Calculated properties

We ran RPBE on W substituting for Co at the coincidence interface of Si-terminated CoSi2(111) with Ta-terminated WC-type TaN(0001) (one solute atom per 0.86 nm², matched at 7:12 surface cells, rotated by 10.9°, TaN strained by -2.2% and -2.2%) (remark: not checked against measurements; an idealized interface, with no sites tried inside the TaN) and found that its segregation energy from its most stable form, off the lattice sites beside an empty Co site, in bulk CoSi2 (negative if bound) (most stable site) is -1.78 eV.